Q: What does HSE06 on r2SCAN geometries give for a Zn atom (bonded to 4 O; 3.63 Å from the defect) at an O vacancy (charge +2; the missing O was bonded to 2 Ga and 1 Zn; nearest metals Zn at 2.8 Å, Ga at 3.0 Å, Ga at 3.1 Å, Ga at 3.1 Å and Zn at 3.1 Å) in underdense amorphous InGaZnO4 of density 5.24 g/cm³ (remark: such values missed their lab check; a learned potential made the glass; includes a lasting rearrangement of the glass)?
A: The C_Q (e²qQ/h) of ⁶⁷Zn is 24.4 MHz.

Q: What does PBEsol on r2SCAN geometries give for Ti on Cu's site in amorphous Cu50Ta50 (mean over sites) (remark: not checked against measurements; a learned potential made the glass; only 2 sites gave a value)?
A: The ΔE_sub, reference: bulk Ti, bulk Cu is 0.17 eV.